First-principles data

| formula | symmetry | case | functional | remark | result |
|---|---|---|---|---|---|
| KAl2(PO4)2(OH)·4H2O | Pba2 | - | r²SCAN+rVV10 and r²SCAN | signs depend on the cell's orientation | piezoelectric strain coefficient d15 -13.7 pC/N; piezoelectric strain coefficient d24 -23.9 pC/N; piezoelectric strain coefficient d31 -1.4 pC/N; piezoelectric strain coefficient d32 1.5 pC/N; piezoelectric strain coefficient d33 -8.0 pC/N |
| Fe4Pt | I4/m | - | DFT-PBEsol | - | 300 K current-weighted mean free path of conduction electrons 38 nm; current spin polarization (majority spin positive) 86 % |
| Ca2AlVO5 | Cm | - | r²SCAN+U | - | spontaneous polarisation 39.2 μC/cm²; barrier height for polarisation switching, upper bound 112 meV per atom |
| Na2B2O4(OH)4·6H2O | P-1 | n-type carriers | HSE06 + spin-orbit coupling | - | maximum power factor divided by relaxation time at 300 K 6.8 ×10¹⁰ W/(m K² s); maximum power factor divided by relaxation time at 600 K 16 ×10¹⁰ W/(m K² s); maximum power factor divided by relaxation time at 900 K 23 ×10¹⁰ W/(m K² s) |
| BaIrF6 | R-3 | - | DFT (r2SCAN) | - | phonon contribution to the Helmholtz free energy (T = 50 K) 49 meV per atom; phonon contribution to the Helmholtz free energy (T = 100 K) 46 meV per atom; phonon contribution to the Helmholtz free energy (T = 200 K) 31 meV per atom; phonon contribution to the Helmholtz free energy (T = 298 K) 7 meV per atom; phonon contribution to the Helmholtz free energy (T = 600 K) -106 meV per atom; phonon contribution to the Helmholtz free energy (T = 1000 K) -313 meV per atom |
| tetragonal Tm2Ge2O7 | - | temp. 300 K | DFT (r2SCAN) | - | phonon thermal conductivity (κph) 4.6 W m-1 K-1; isotopically pure lattice thermal conductivity 4.7 W m-1 K-1; lattice thermal conductivity including grain-boundary scattering (100 nm grains) 3.0 W m-1 K-1; phonon thermal diffusivity 1.9 mm²/s; isochoric heat capacity Cv 2.46 MJ/(m³ K); heat-capacity-weighted phonon–phonon linewidth in per cent of frequency 1.9 |
| Heusler Fe2VSn | - | - | DFT (r2SCAN) | - | most intense Raman peak 226 1/cm |
| AlNbO4 | Pbcn | hole carriers | HSE06 + spin-orbit coupling | - | absolute Seebeck coefficient S(T = 900 K) at doping level N = 1e+18 cm⁻³ 802 μV K⁻¹; absolute Seebeck coefficient S(T = 900 K) at doping level N = 1e+19 cm⁻³ 604 μV K⁻¹; absolute Seebeck coefficient S(T = 900 K) at doping level N = 1e+20 cm⁻³ 407 μV K⁻¹; absolute Seebeck coefficient S(T = 900 K) at doping level N = 1e+21 cm⁻³ 218 μV K⁻¹ |
| Ag3IrF7 | Cm | - | hybrid DFT (HSE06) | - | high-frequency dielectric constant ε∞ 3.10; optical index n 1.76; Δn 0.090; normal-incidence reflectivity from ε∞ 0.076; αe 15.7 Å³ per formula unit |
| pseudowollastonite-type BaGeO3 | C2/c | hole carriers | HSE06 + spin-orbit coupling | The holes are so heavy that they may hop rather than move in bands, which the calculation assumes | absolute Seebeck coefficient S(T = 300 K) at doping level N = 1e+18 cm⁻³ 745 μV K⁻¹; absolute Seebeck coefficient S(T = 300 K) at doping level N = 1e+19 cm⁻³ 547 μV K⁻¹; absolute Seebeck coefficient S(T = 300 K) at doping level N = 1e+20 cm⁻³ 348 μV K⁻¹; absolute Seebeck coefficient S(T = 300 K) at doping level N = 1e+21 cm⁻³ 154 μV K⁻¹ |
| LiNi2P2 | I4/mmm | - | DFT (r2SCAN) | - | TCR at 300 K 0.39 % per K; 77 K resistivity 2.7 μΩ cm; ρ_wire (8 nm, 300 K, best of three axes) 34 μΩ cm; 300 K current-weighted mean free path of conduction electrons 6.4 nm; Drude momentum relaxation time at 300 K 11 fs; κe (Wiedemann–Franz, 300 K) 35 W m-1 K-1 |
| Cu(OH)F | P21/c | - | r²SCAN+rVV10 | - | highest phonon frequency ω_max 3374 1/cm; highest long-wavelength LO phonon frequency ωLO 3374 1/cm; DOS-weighted average phonon frequency ωav 658 1/cm; equivalent Debye temperature for the first phonon frequency moment 1262 K; largest gap in the vibrational density of states (VDOS) 2075 1/cm; zero-point energy 122.3 meV per atom |